First-principles data

When (0001) cleavage with Fe replacing Ru atoms at the fracture plane in Ru (ruthenium) (P6₃/mmc) (1 Fe per 4 primitive in-plane unit cells (planar density 3.95 × 10¹⁴ cm⁻²), electrically neutral cell, fracture plane between layers initially 2.13 Å apart) is calculated with r²SCAN (remark: not checked against measurements), the W_sep(with Fe) − W_sep(pure) per Fe atom for rigid cleavage is -0.55 eV, the critical cleavage stress σc for rigid separation is 37.2 GPa and the peak traction change Δσ_max/σ_max,0 relative to the pure crystal is -6.1 %.
When (111) cleavage through a layer of interstitial Fe in Si (silicon) (Fd3̄m) (1 Fe per 4 primitive in-plane unit cells (planar density 1.95 × 10¹⁴ cm⁻²), electrically neutral cell, fracture plane between layers initially 2.36 Å apart) is calculated with r²SCAN (remark: not checked against measurements), the W_sep(with Fe) − W_sep(pure) per Fe atom for rigid cleavage is -0.95 eV, the critical cleavage stress σc for rigid separation is 19.6 GPa and the peak traction change Δσ_max/σ_max,0 relative to the pure crystal is -11.8 %.